[DFT-PBEsol] AlGaS₃ (space group Cc, #9): shear modulus (Hill average) = 24.20 GPa, Young's modulus (Hill average) = 58.76 GPa, Poisson's ratio (Hill average) = 0.214, longitudinal speed of sound in a polycrystal = 4.702 km/s, transverse speed of sound in a polycrystal = 2.836 km/s, elastic Debye temperature = 336.8 K
[MACE-MPA-0 (machine-learned potential)] As₂BaCu₂Sr (space group P-3m1, #164): shear modulus (Hill average) = 35.34 GPa, Young's modulus (Hill average) = 85.86 GPa, elastic constant C11 = 110.9 GPa, elastic constant C12 = 27.46 GPa, elastic constant C13 = 26.27 GPa, elastic constant C33 = 76.38 GPa
[PET-MAD-S 1.6 (machine-learned potential)] Cd₂CuInS₄ (space group I-42m, #121): shear modulus (Hill average) = 19.64 GPa, Young's modulus (Hill average) = 53.48 GPa, elastic constant C11 = 75.91 GPa, elastic constant C12 = 55.81 GPa, elastic constant C13 = 58.48 GPa, elastic constant C33 = 83.29 GPa
[MACE-MPA-0 (machine-learned potential)] CdMgSe₃Zn (space group P1, #1): shear modulus (Hill average) = 17.87 GPa, Young's modulus (Hill average) = 47.49 GPa, Poisson's ratio (Hill average) = 0.329, longitudinal speed of sound in a polycrystal = 3.936 km/s, transverse speed of sound in a polycrystal = 1.988 km/s, elastic Debye temperature = 221.6 K
[MACE-MPA-0 (machine-learned potential)] Al₄NbY (space group F-43m, #216): shear modulus (Hill average) = 78.67 GPa, Young's modulus (Hill average) = 195.2 GPa, elastic constant C11 = 227.6 GPa, elastic constant C12 = 74.17 GPa, elastic constant C44 = 79.99 GPa, Poisson's ratio (Hill average) = 0.240
[DFT-PBEsol] CdHg₂Mg₂Te₅ (space group R3m, #160): shear modulus (Hill average) = 12.70 GPa, Young's modulus (Hill average) = 34.38 GPa, elastic constant C11 = 58.83 GPa, elastic constant C12 = 33.40 GPa, elastic constant C13 = 26.66 GPa
[PET-MAD-S 1.6 (machine-learned potential)] GaIn₄N₅ (space group I-4m2, #119): shear modulus (Hill average) = 61.46 GPa, Young's modulus (Hill average) = 161.7 GPa, elastic constant C11 = 250.8 GPa, elastic constant C12 = 60.92 GPa, elastic constant C13 = 124.1 GPa, elastic constant C33 = 196.3 GPa
[PET-OMat-S (machine-learned potential)] Cu2InSb2 (space group P-3m1) (remark: doubtful: it relaxed to a cell whose proportions differ from the given one's by over 8%): shear modulus (Hill average) = 13.23 GPa, Young's modulus (Hill average) = 36.29 GPa, elastic constant C11 = 65.86 GPa, elastic constant C12 = 50.88 GPa, elastic constant C13 = 27.89 GPa, elastic constant C33 = 80.52 GPa
[PET-OMat-S (machine-learned potential)] CuGaTiZn (space group Pmmm, #47): shear modulus (Hill average) = 48.19 GPa, Young's modulus (Hill average) = 126.6 GPa, Poisson's ratio (Hill average) = 0.314, longitudinal speed of sound in a polycrystal = 5.022 km/s, transverse speed of sound in a polycrystal = 2.618 km/s, elastic Debye temperature = 357.2 K
[SevenNet-l3i5 (machine-learned potential)] AgMgZr₄ (space group P4/mmm, #123): shear modulus (Hill average) = 23.04 GPa, Young's modulus (Hill average) = 62.79 GPa, elastic constant C11 = 86.56 GPa, elastic constant C12 = 64.15 GPa, elastic constant C13 = 72.64 GPa, elastic constant C33 = 104.3 GPa
[PET-MAD-S 1.6 (machine-learned potential)] Ba₂GaSiZn₂ (space group P-6m2, #187): shear modulus (Hill average) = 20.60 GPa, Young's modulus (Hill average) = 52.48 GPa, elastic constant C11 = 74.69 GPa, elastic constant C12 = 27.62 GPa, elastic constant C13 = 27.92 GPa, elastic constant C33 = 43.60 GPa
[PET-OMat-S (machine-learned potential)] TaCo3Zn2 (space group P4/mmm): shear modulus (Hill average) = 61.17 GPa, Young's modulus (Hill average) = 163.4 GPa, elastic constant C11 = 211.5 GPa, elastic constant C12 = 176.3 GPa, elastic constant C13 = 116.9 GPa, elastic constant C33 = 247.6 GPa
[DFT-r2SCAN] BrClSr (space group F-43m, #216): shear modulus (Hill average) = 10.70 GPa, Young's modulus (Hill average) = 29.07 GPa, highest zone-centre vibration of the computed cell = 168.5 cm⁻¹, energy of mixing from SrCl2 and SrBr2 in the Fm-3m structure = 16.23 meV/atom, Poisson's ratio (Hill average) = 0.358, longitudinal speed of sound in a polycrystal = 3.671 km/s
[PET-OMAD-S (machine-learned potential)] Mo₂NbV (space group P4/mmm, #123): shear modulus (Hill average) = 56.91 GPa, Young's modulus (Hill average) = 156.4 GPa, elastic constant C11 = 278.2 GPa, elastic constant C12 = 196.6 GPa, elastic constant C13 = 146.6 GPa, elastic constant C33 = 329.7 GPa
[PET-MAD-S 1.6 (machine-learned potential)] AgKMgSSe (space group P-1, #2): shear modulus (Hill average) = 9.27 GPa, Young's modulus (Hill average) = 23.82 GPa, Poisson's ratio (Hill average) = 0.285, longitudinal speed of sound in a polycrystal = 2.991 km/s, transverse speed of sound in a polycrystal = 1.640 km/s, elastic Debye temperature = 181.0 K
[MACE-MPA-0 (machine-learned potential)] BaPdSn (space group P63/mmc): shear modulus (Hill average) = 6.24 GPa, Young's modulus (Hill average) = 17.73 GPa, elastic constant C11 = 60.27 GPa, elastic constant C12 = 58.82 GPa, elastic constant C13 = 16.98 GPa, elastic constant C33 = 46.31 GPa
[PET-OMAD-S (machine-learned potential)] AlCuIn₄Te₈ (space group P-42m, #111): shear modulus (Hill average) = 15.53 GPa, Young's modulus (Hill average) = 39.19 GPa, elastic constant C11 = 39.23 GPa, elastic constant C12 = 18.01 GPa, elastic constant C13 = 22.89 GPa, elastic constant C33 = 42.27 GPa
[PET-OMat-S (machine-learned potential)] CaGePt₂Ti (space group I-4m2, #119): shear modulus (Hill average) = 25.74 GPa, Young's modulus (Hill average) = 71.54 GPa, elastic constant C11 = 116.5 GPa, elastic constant C12 = 97.17 GPa, elastic constant C13 = 96.74 GPa, elastic constant C33 = 180.2 GPa
[rigid-ion Morse (force field)] Mg₆O₇Zn (space group I4/mmm, #139): shear modulus (Hill average) = 102.4 GPa, Young's modulus (Hill average) = 256.0 GPa, elastic constant C11 = 309.8 GPa, elastic constant C12 = 94.79 GPa, elastic constant C13 = 107.5 GPa, elastic constant C33 = 299.3 GPa
[MACE-MPA-0 (machine-learned potential)] Cd₂P₃SbSi₂ (space group C2, #5): shear modulus (Hill average) = 23.80 GPa, Young's modulus (Hill average) = 63.80 GPa, Poisson's ratio (Hill average) = 0.340, longitudinal speed of sound in a polycrystal = 4.770 km/s, transverse speed of sound in a polycrystal = 2.347 km/s, elastic Debye temperature = 272.7 K
[DFT-PBEsol] AgHg₂InSSe₃ (space group Cm, #8): shear modulus (Hill average) = 13.74 GPa, Young's modulus (Hill average) = 37.49 GPa, highest zone-centre vibration of the computed cell = 269.2 cm⁻¹, energy of mixing from AgHg2InS4 and AgHg2InSe4 in the Cm structure = 8.953 meV/atom, Poisson's ratio (Hill average) = 0.364, longitudinal speed of sound in a polycrystal = 3.067 km/s
[SevenNet-l3i5 (machine-learned potential)] CoFe₂Ir₆ (space group P-31m, #162): shear modulus (Hill average) = 111.8 GPa, Young's modulus (Hill average) = 288.6 GPa, highest zone-centre vibration of the computed cell = 298.6 cm⁻¹, energy of mixing from FeIr2 and CoIr2 in the P-3m1 structure = 0.733 meV/atom, Poisson's ratio (Hill average) = 0.290, longitudinal speed of sound in a polycrystal = 4.571 km/s
[MACE-MPA-0 (machine-learned potential)] TlCdInI3Br3 (space group P1): shear modulus (Hill average) = 5.03 GPa, Young's modulus (Hill average) = 13.43 GPa, highest zone-centre vibration of the computed cell = 158.3 cm⁻¹, energy of mixing from TlCdInBr6 and TlCdInI6 in the P312 structure = -4.213 meV/atom, Poisson's ratio (Hill average) = 0.336, longitudinal speed of sound in a polycrystal = 2.058 km/s
[DFT-HSE06] Zn5HgO6 (space group C2/m) (remark: doubtful: the cell is unstable against strain in DFT): shear modulus (Hill average) = 26.94 GPa, Young's modulus (Hill average) = 76.80 GPa, Poisson's ratio (Hill average) = 0.425, longitudinal speed of sound in a polycrystal = 5.037 km/s, transverse speed of sound in a polycrystal = 1.816 km/s, elastic Debye temperature = 279.9 K
[DFT (LDA)] CsKS (space group R-3m, #166): shear modulus (Hill average) = 7.57 GPa, Young's modulus (Hill average) = 20.28 GPa, elastic constant C11 = 29.74 GPa, elastic constant C12 = 16.03 GPa, elastic constant C13 = 17.47 GPa
[PET-OMAD-S (machine-learned potential)] AgBaCaCu (space group Amm2, #38): shear modulus (Hill average) = 13.14 GPa, Young's modulus (Hill average) = 34.31 GPa, Poisson's ratio (Hill average) = 0.305, longitudinal speed of sound in a polycrystal = 3.028 km/s, transverse speed of sound in a polycrystal = 1.602 km/s, elastic Debye temperature = 175.0 K
[DFT-r2SCAN] Cu₂HfSe₅Sr₂ (space group C2/m, #12): shear modulus (Hill average) = 26.82 GPa, Young's modulus (Hill average) = 68.68 GPa, Poisson's ratio (Hill average) = 0.280, longitudinal speed of sound in a polycrystal = 3.761 km/s, transverse speed of sound in a polycrystal = 2.078 km/s
[PET-OMat-S (machine-learned potential)] CdPb₃S₅Sn (space group R3m, #160): shear modulus (Hill average) = 20.33 GPa, Young's modulus (Hill average) = 54.36 GPa, elastic constant C11 = 76.17 GPa, elastic constant C12 = 43.77 GPa, elastic constant C13 = 44.65 GPa, elastic constant C33 = 82.29 GPa
[MACE-MPA-0 (machine-learned potential)] Ge₃Si₇ (space group R3m, #160): shear modulus (Hill average) = 45.49 GPa, Young's modulus (Hill average) = 115.1 GPa, elastic constant C11 = 153.2 GPa, elastic constant C12 = 52.56 GPa, elastic constant C13 = 41.24 GPa, elastic constant C33 = 158.4 GPa
[DFT-PBEsol] Pb3GeSe4 (space group P4/mmm): shear modulus (Hill average) = 31.51 GPa, Young's modulus (Hill average) = 79.42 GPa, elastic constant C11 = 96.62 GPa, elastic constant C12 = 58.85 GPa, elastic constant C13 = 11.16 GPa, elastic constant C33 = 141.6 GPa
[PET-OMAD-S (machine-learned potential)] AgMg₂Ni (space group Fm-3m, #225): shear modulus (Hill average) = 28.80 GPa, Young's modulus (Hill average) = 77.10 GPa, elastic constant C11 = 92.50 GPa, elastic constant C12 = 73.15 GPa, elastic constant C44 = 57.36 GPa, Poisson's ratio (Hill average) = 0.339
[EAM (force field)] PtTaTiW (space group F-43m, #216): shear modulus (Hill average) = 60.87 GPa, Young's modulus (Hill average) = 165.8 GPa, elastic constant C11 = 244.9 GPa, elastic constant C12 = 178.2 GPa, elastic constant C44 = 90.96 GPa, Poisson's ratio (Hill average) = 0.362